LDA on r2SCAN+rVV10 geometries gives a free-standing (0001) film of 6 cation layers cut from wurtzite (P63mc) GaN (2×2 cell, with 4 × (F⁻ added on the positive face and H⁺ added on the negative face) per 35 Å² cell) (remark: not checked against measurements; the relaxation didn't fully converge; unsure, as the film's gap is nearly or fully closed in r2SCAN+rVV10; sensitive to the arrangement of H) a vacuum level of the positively polarized surface relative to the negatively polarized surface of 6.23 eV. HSE06 on r2SCAN+rVV10 geometries predicts that an isolated slab with 6 metal-atom layers built from bulk ferroelectric Pca21 Hf$_{0.5}$Zr$_{0.5}$O$_2$ in the (001) orientation (polar axis c, Hf and Zr in alternate planes, with 2 × (O added as a peroxide) on each face per 26 Å² cell, faces named by its polarization as cut) (remark: not checked against measurements; the film left that phase as it relaxed, and what it became depends on the search) has a vacuum level of the positively polarized surface relative to the negatively polarized surface of 0.02 eV. HSE06 on r2SCAN+rVV10 geometries predicts that an isolated slab with 7 metal-atom layers built from bulk ferroelectric Pca21 ZrO$_2$ in the (101) orientation (c as the polar axis, unpassivated) (remark: not checked against measurements; it may have no barrier to the lower form; only metastable) has a vacuum level of the positively polarized surface relative to the negatively polarized surface of -1.94 eV. r2SCAN on r2SCAN+rVV10 geometries predicts that an isolated slab with 4 metal-atom layers built from bulk ferroelectric Pca21 HfO$_2$ in the (101) orientation (c as the polar axis, unpassivated) (remark: not checked against measurements; it may have no barrier to the lower form; only metastable) has a vacuum level of the positively polarized surface relative to the negatively polarized surface of -1.14 eV.